DFT results

We ran PBE0-D3(BJ) on gaseous Zr(NMe2)4(AsH3) and found that its closest Zr-N separation between the central atom and its ligands is 2.038 Å, its maximum Zr-N distance between the central atom and its ligands is 2.067 Å, its Zr-As bond distance, center to ligand is 3.985 Å, its IAO partial charge of the central Zr atom is 1.39 e and its q_Bader(Zr), central atom is 2.39 e.
We ran ωB97X-D3(BJ) on gaseous Zr(NH2)(NMe2)2 (name: amidobis(dimethylamido)zirconium) and found that its shortest distance from the central zirconium atom to a ligand nitrogen atom is 2.033 Å, its center-to-ligand d_max(Zr–N) is 2.058 Å, its smallest N–Zr–N bond angle is 119 degrees and its largest N–Zr–N bond angle is 122 degrees.
When gaseous Zr(NEt2)4⁺ (doublet, cation of: tetrakis(diethylamido)zirconium) is calculated with ωB97X-D3(BJ), the shortest distance from the central zirconium atom to a ligand nitrogen atom is 2.002 Å, the center-to-ligand d_max(Zr–N) is 2.302 Å, the smallest N–Zr–N bond angle is 101 degrees and the largest N–Zr–N bond angle is 115 degrees.
We ran ωB97X-D3(BJ) on gaseous Zr(NHMe)4⁻ (doublet, anion of: tetrakis(methylamido)zirconium) (remark: more diffuse functions might bind the anion more; the ion is at best metastable) and found that its shortest distance from the central zirconium atom to a ligand nitrogen atom is 2.101 Å, its center-to-ligand d_max(Zr–N) is 2.131 Å, its smallest N–Zr–N bond angle is 95 degrees and its largest N–Zr–N bond angle is 156 degrees.
When gaseous Zr(NMe2)4(NHMe2) is calculated with PBE0-D3(BJ), the closest Zr-N separation between the central atom and its ligands is 2.063 Å, the maximum Zr-N distance between the central atom and its ligands is 2.559 Å, the IAO partial charge of the central Zr atom is 1.39 e and the q_Bader(Zr), central atom is 2.43 e.
When gaseous Zr(NH2)(NMe2)2⁺ (singlet, cation of: amidobis(dimethylamido)zirconium) is calculated with ωB97X-D3(BJ), the shortest distance from the central zirconium atom to a ligand nitrogen atom is 1.974 Å, the center-to-ligand d_max(Zr–N) is 2.008 Å, the smallest N–Zr–N bond angle is 118 degrees and the largest N–Zr–N bond angle is 122 degrees.
When gaseous Zr(NH2)4⁺ (doublet, cation of: tetraamidozirconium) is calculated with ωB97X-D3(BJ), the shortest distance from the central zirconium atom to a ligand nitrogen atom is 2.001 Å, the center-to-ligand d_max(Zr–N) is 2.278 Å, the smallest N–Zr–N bond angle is 94 degrees and the largest N–Zr–N bond angle is 117 degrees.